| crystal | case | method | calculated lowest direct band-gap energy E_dir [eV] | experiment |
|---|---|---|---|---|
| zinc-blende indium(III) nitride | -1.5% isotropic strain within the (110) plane | mBJ | 0.621 | unstrained InN (zincblende, F-43m): band gap = 0.61 eV (direct) |